Calculated properties

Compound  System  Theory  Remark  Result
stack of pseudomorphic Si0.5Ge0.5 on Si(001)  heterointerface 1  HSE  not checked against measurements  conduction band offset (CBM of Si less that of Si0.5Ge0.5) -0.12 eV
single-layer MoS₂ stacked on polar single-layer CuInP₂Se₆  1×1 polar layer strained to the 2×2 MoS₂ lattice, with its polarization and copper side toward the overlayer  r2SCAN+rVV10  not checked against measurements  CBO (MoS₂ CBM minus polar-layer CBM) -0.321 eV; conduction band edge Ec of MoS₂ with respect to the vacuum level beneath the polar layer -4.671 eV
stack of pseudomorphic Ge on Si0.25Ge0.75(001)  heterointerface 2  HSE  not checked against measurements  conduction band offset (CBM of Si0.25Ge0.75 less that of Ge) -0.05 eV
stack of pseudomorphic Si0.75Ge0.25 on Si(001)  heterointerface 1  HSE  not checked against measurements  conduction band offset (CBM of Si less that of Si0.75Ge0.25) -0.05 eV
monolayer MoS2 on a polar monolayer of α-In2Se3-type Al2Se3  2×2 on √3×√3 cells, rotated by 30°, the polar layer strained to fit, the polar layer's dipole towards MoS2, which lies on its fourfold side  rev-vdW-DF2 with spin-orbit coupling  not checked against measurements  CBO (MoS₂ CBM minus polar-layer CBM) -1.384 eV; conduction band edge Ec of MoS₂ with respect to the vacuum level beneath the polar layer -6.065 eV
1L-GaS on polar 1L α-In₂Se₃  GaS (2×2) rotated 30° on the four-coordinate face of the polar monolayer (√3×√3), the latter strained to match and polarized toward the interface  rev-vdW-DF2  not checked against measurements  CBO (GaS CBM minus polar-layer CBM) 0.796 eV; conduction band edge Ec of GaS with respect to the vacuum level beneath the polar layer -5.117 eV
a stack of pseudomorphic AlAs on GaAs(001)  interface 2  r²SCAN  not checked against measurements  conduction band offset (CBM of AlAs less that of GaAs) 0.33 eV
monolayer GaSe-type AlS on a polar monolayer of α-In2Se3  2×2 on √3×√3 cells, rotated by 30°, the polar layer strained to fit, the polar layer's dipole towards GaSe-type AlS, which lies on its fourfold side  optB86b-vdW  not checked against measurements  conduction band offset (GaSe-type AlS's edge minus the polar layer's) 0.263 eV; conduction band edge of GaSe-type AlS relative to the vacuum below the polar layer -5.479 eV